Calculated properties

| crystal | space group | system | functional | remark | result |
|---|---|---|---|---|---|
| TiGa₃ | - | (100) slab, about 8 Å thick, with Ge for the outermost Ga | r2SCAN meta-GGA | - | density of states within about 0.2 eV of the Fermi level 0.440 states/eV per atom |
| NiH | Fm-3m | (110) surface, 9.1 Å film | DFT-LDA | - | density of states within about 0.2 eV of the Fermi level 0.610 states/eV per atom |
| K2NiF4-type Ba₂RuO₄ | - | - | SCAN | - | density of states within about 0.2 eV of the Fermi level 0.558 states/eV per atom |
| VSnS4 | P2/m | sheet, 2 layers | DFT-LDA | - | density of states within about 0.2 eV of the Fermi level 0.417 states/eV per atom; spin polarisation near the Fermi level 46.93 %; largest spin moment on one atom 0.648 μB |
| Fe₂SiP (010) surface | Pmc2₁ | 17.7 Å film | DFT (PBE) | doubtful | density of states within about 0.2 eV of the Fermi level 0.984 states/eV per atom |
| MgLaHg₂ (110) surface | Fm3̄m | 7.9 Å film | DFT (PBE) | - | density of states within about 0.2 eV of the Fermi level 0.884 states/eV per atom |
| rock-salt ZrN | Fm-3m | (001) surface, 6.8 Å film | DFT (PBEsol) | - | density of states within about 0.2 eV of the Fermi level 0.319 states/eV per atom |
| Ti₂Si₃Ge (100) surface | C2 | 8.5 Å film | optB88-vdW | - | density of states within about 0.2 eV of the Fermi level 0.490 states/eV per atom |
| KYAl8 | C2/m | (010) surface, 8.6 Å film | DFT (PBE) | - | density of states within about 0.2 eV of the Fermi level 0.407 states/eV per atom |
| Hf₂ZrC₃ (001) surface | Immm | 4.9 Å film | r2SCAN meta-GGA | - | density of states within about 0.2 eV of the Fermi level 0.435 states/eV per atom |
| CaF2-type nickel disilicide (111) surface | - | 12.4 Å film | DFT (PBE) | - | density of states within about 0.2 eV of the Fermi level 0.304 states/eV per atom |
| L11 NiCu (112̄0) surface | R3̄m | 7.4 Å film | DFT (PBEsol) | - | density of states within about 0.2 eV of the Fermi level 1.004 states/eV per atom; spin polarisation near the Fermi level -58.65 %; largest spin moment on one atom 0.522 μB |
| PdNi | R3̄m | - | DFT-LDA | - | density of states within about 0.2 eV of the Fermi level 1.761 states/eV per atom; mean Fermi velocity 2.678 10⁵ m/s; spin polarisation near the Fermi level -73.99 %; largest spin moment on one atom 0.790 μB |
| Pt₂Si₃ (0001) surface | P6₃/mmc | 6.1 Å film | DFT (PBE) | - | density of states within about 0.2 eV of the Fermi level 0.349 states/eV per atom |
| MnTiS₂Br₂ | Pmm2 | 2D sheet, 1 layer | rev-vdW-DF2 | - | density of states within about 0.2 eV of the Fermi level 0.545 states/eV per atom; spin polarisation near the Fermi level 33.65 %; largest spin moment on one atom 3.862 μB |
| rhodium monosilicide | - | (010) slab, about 9 Å thick, with Ir for the outermost Rh | DFT (PBEsol) | - | density of states within about 0.2 eV of the Fermi level 0.290 states/eV per atom |
| PdAuAl₄ (112̄0) surface | R3̄m | 6.4 Å film | DFT (PBE) | - | density of states within about 0.2 eV of the Fermi level 0.482 states/eV per atom |
| PtCuSn₂ | - | (101̄0) slab, about 11 Å thick, with Si for the outermost Sn | DFT (PBEsol) | - | density of states within about 0.2 eV of the Fermi level 0.447 states/eV per atom |
| phi-AgIn₂ (101) surface | - | 10.8 Å film | PW91 | doubtful | density of states within about 0.2 eV of the Fermi level 0.390 states/eV per atom |
| TaWGe₂Si₂ (100) surface | C2/m | 12.3 Å film | r2SCAN meta-GGA | - | density of states within about 0.2 eV of the Fermi level 0.496 states/eV per atom |
| platinum | - | (111) slab, about 12 Å thick, with Al for the outermost Pt | DFT (PBEsol) | - | density of states within about 0.2 eV of the Fermi level 0.651 states/eV per atom |
| iron monoaluminide | - | (110) slab, about 8 Å thick, with V for the outermost Al | DFT (PBE) | doubtful | density of states within about 0.2 eV of the Fermi level 0.871 states/eV per atom; spin polarisation near the Fermi level -11.08 %; largest spin moment on one atom 1.763 μB |
| L12 Fe₃Pt (111) surface | Pm3̄m | 6.4 Å film | WC | - | density of states within about 0.2 eV of the Fermi level 1.304 states/eV per atom; spin polarisation near the Fermi level -60.64 %; largest spin moment on one atom 2.808 μB |
| PaPt₃ (0001) surface | P6₃/mmc | 7.5 Å film | DFT-LDA | - | density of states within about 0.2 eV of the Fermi level 1.015 states/eV per atom |